DFT results

An O atom (bonded to 2 In and 1 Ga; 3.50 Å from the defect) at an O vacancy (charge 0; the missing O was bonded to 1 In, 1 Ga and 1 Zn; nearest metals In at 1.8 Å, Ga at 2.0 Å, Zn at 2.2 Å, In at 3.3 Å and In at 3.5 Å) in amorphous In-Ga-Zn oxide (In:Ga:Zn = 2:3:1) was studied in r2SCAN meta-GGA (remark: such values missed their lab check; a learned potential made the glass; includes a lasting rearrangement of the glass), where its ¹⁷O QCC (C_Q) equals 3.76 MHz and its η (EFG) equals 0.41. Within LAK on r2SCAN geometries, an O atom (bonded to 1 In and 3 Zn; 3.71 Å from the defect) at interstitial H (charge +1; as a hydroxyl; nearest metals Zn at 2.2 Å, Zn at 2.4 Å, Zn at 2.4 Å, Zn at 2.7 Å and In at 2.7 Å) in In-Zn-O in the amorphous phase (In:Zn at. ratio 1:5) (remark: such values missed their lab check; a learned potential made the glass; includes a lasting rearrangement of the glass) is found to have a ¹⁷O QCC (C_Q) of 2.37 MHz. An O atom (bonded to 1 In, 1 Ga and 1 Zn at 1.85 to 2.10 Å) (the higher in coupling of 2 such) in amorphous indium gallium zinc oxide with an atomic ratio of In:Ga:Zn = 1:1:2 (defect-free, quenched sample 7) was studied in HSE06 on r2SCAN geometries (remark: such values missed their lab check; a learned potential made the glass), where its ¹⁷O QCC (C_Q) equals 5.64 MHz. An O atom (bonded to 1 Ga and 3 Zn at 1.92 to 2.13 Å) in Ga-Zn-O in the amorphous phase (Ga:Zn at. ratio 1:5) (defect-free, quenched sample 5) was studied in HSE06 on r2SCAN geometries (remark: such values missed their lab check; a learned potential made the glass; the sign means little, as η is near 1), where its ¹⁷O QCC (C_Q) equals -4.01 MHz. An O atom (bonded to 3 Ga; 2.67 Å from the defect) at interstitial H (charge -1; as a hydroxyl; nearest metals Zn at 2.4 Å, Ga at 2.4 Å, Ga at 2.4 Å, Ga at 2.5 Å and Ga at 2.7 Å) in amorphous In-Ga-Zn oxide (In:Ga:Zn = 1:4:1) was studied in r2SCAN meta-GGA (remark: such values missed their lab check; a learned potential made the glass; metals trap two of the electrons, and in HSE06 such forms are almost never as stable as charge +1; includes a lasting rearrangement of the glass), where its ¹⁷O QCC (C_Q) equals 4.72 MHz and its η (EFG) equals 0.58. An O atom (bonded to 4 In; 1.87 Å from the defect) at interstitial H (charge +1; as a hydroxyl; nearest metals In at 2.6 Å, Ga at 2.6 Å, Ga at 2.7 Å, In at 2.9 Å and In at 2.9 Å) in In-Ga-O in the amorphous phase (In:Ga at. ratio 3:1) was studied in r2SCAN meta-GGA (remark: such values missed their lab check; a learned potential made the glass; the sign means little, as η is near 1), where its ¹⁷O QCC (C_Q) equals 4.72 MHz and its η (EFG) equals 0.97. An O atom (bonded to 3 In at 2.07 to 2.21 Å) in amorphous In-Zn oxide (In:Zn = 2:1) (defect-free, quenched sample 6) was studied in r2SCAN meta-GGA (remark: such values missed their lab check; a learned potential made the glass), where its ¹⁷O QCC (C_Q) equals 5.04 MHz and its η (EFG) equals 0.48. An O atom (bonded to 3 In and 1 Ga; 3.14 Å from the defect) at an O vacancy holding one H (charge -1; as H on metal; the missing O was bonded to 4 In; nearest metals In at 2.2 Å, In at 2.3 Å, In at 2.5 Å, In at 2.6 Å and Ga at 3.5 Å) in amorphous indium gallium zinc oxide with an atomic ratio of In:Ga:Zn = 3:1:1 was studied in r2SCAN meta-GGA (remark: such values missed their lab check; a learned potential made the glass; it may ionize in a larger cell; metals trap two of the electrons, and in HSE06 such forms are almost never as stable as charge +1; the sign means little, as η is near 1), where its ¹⁷O QCC (C_Q) equals 3.02 MHz and its η (EFG) equals 0.90. An O atom (bonded to 1 In, 1 Ga and 1 Zn; 2.66 Å from the defect) at an O vacancy holding one H (charge -1; as H on metal; the missing O was bonded to 1 In and 2 Ga; nearest metals Ga at 1.9 Å, In at 2.0 Å, Ga at 2.5 Å, Zn at 2.7 Å and In at 3.1 Å) in amorphous indium gallium zinc oxide with an atomic ratio of In:Ga:Zn = 1:2:1 was studied in HSE06 on r2SCAN geometries (remark: such values missed their lab check; a learned potential made the glass; metals trap two of the electrons, and in HSE06 such forms are almost never as stable as charge +1; includes a lasting rearrangement of the glass), where its ¹⁷O QCC (C_Q) equals 2.30 MHz. Within r2SCAN meta-GGA, an O atom (bonded to 3 Ga at 1.83 to 2.00 Å) in amorphous In-Ga oxide (In:Ga = 1:5) (defect-free, quenched sample 6) (remark: such values missed their lab check; a learned potential made the glass) is found to have a ¹⁷O QCC (C_Q) of 5.97 MHz and a η (EFG) of 0.47. An O atom (bonded to 2 In and 2 Zn; 3.15 Å from the defect) at an O vacancy (charge 0; the missing O was bonded to 1 In and 3 Zn; nearest metals In at 1.9 Å, Zn at 2.0 Å, Zn at 2.3 Å, Zn at 2.4 Å and In at 2.9 Å) in amorphous In-Zn oxide (In:Zn = 1:1) was studied in LAK on r2SCAN geometries (remark: such values missed their lab check; a learned potential made the glass; it may ionize in a larger cell; the sign means little, as η is near 1), where its ¹⁷O QCC (C_Q) equals 1.61 MHz. An O atom (bonded to 2 In and 2 Ga; 3.55 Å from the defect) at interstitial H (charge +1; as a hydroxyl; nearest metals In at 2.7 Å, In at 2.7 Å, In at 2.8 Å, Ga at 3.0 Å and Ga at 3.4 Å) in In-Ga-O in the amorphous phase (In:Ga at. ratio 1:1) was studied in r2SCAN meta-GGA (remark: such values missed their lab check; a learned potential made the glass), where its ¹⁷O QCC (C_Q) equals 3.36 MHz and its η (EFG) equals 0.20. An O atom (bonded to 4 In; 3.31 Å from the defect) at an O vacancy holding one H (charge +1; as H on metal; the missing O was bonded to 1 In and 3 Zn; nearest metals Zn at 1.7 Å, In at 1.9 Å, Zn at 2.2 Å, Zn at 2.7 Å and In at 3.3 Å) in amorphous In-Zn oxide (In:Zn = 1:2) was studied in HSE06 on r2SCAN geometries (remark: such values missed their lab check; a learned potential made the glass), where its ¹⁷O QCC (C_Q) equals -2.95 MHz. An O atom (neighbours Ga at 1.91 Å (which has 4 O), Zn at 1.98 Å (4 O), Zn at 2.12 Å (4 O), Zn at 2.13 Å (5 O); 2.46 Å from the defect) at an O vacancy (charge +2; the missing O was bonded to 1 In, 1 Ga and 2 Zn; nearest metals Zn at 1.5 Å, Ga at 2.3 Å, In at 2.4 Å, Ga at 3.2 Å and Zn at 3.3 Å) in amorphous InGaZnO4 with a low mass density of 5.53 g cm⁻³ was studied in LAK on r2SCAN geometries (remark: such values missed their lab check; a learned potential made the glass), where its ¹⁷O QCC (C_Q) equals -2.18 MHz and its η (EFG) equals 0.39. Within LAK on r2SCAN geometries, an O atom (bonded to 2 In and 2 Zn; 2.66 Å from the defect) at an O vacancy with one H 3.4 Å away (charge -1; as H on metal; the missing O was bonded to 4 Zn; the metals nearest to the vacant site are In at 1.8 Å, Zn at 1.9 Å, Zn at 1.9 Å, Zn at 2.7 Å and Zn at 3.1 Å) in In-Zn-O in the amorphous phase (In:Zn at. ratio 1:3) (remark: such values missed their lab check; a learned potential made the glass; it may ionize in a larger cell; metals trap two of the electrons, and in HSE06 such forms are almost never as stable as charge +1; the sign means little, as η is near 1) is found to have a ¹⁷O QCC (C_Q) of 2.12 MHz. Within LAK on r2SCAN geometries, an O atom (bonded to 2 Ga and 1 Zn; 2.77 Å from the defect) at interstitial H (charge -1; as H on metal; nearest metals Zn at 1.7 Å, Ga at 1.7 Å, Zn at 2.5 Å, Ga at 2.9 Å and Ga at 3.1 Å) in Ga-Zn-O in the amorphous phase (Ga:Zn at. ratio 5:1) (remark: such values missed their lab check; a learned potential made the glass; usually not the lowest form at this charge) is found to have a ¹⁷O QCC (C_Q) of 4.88 MHz.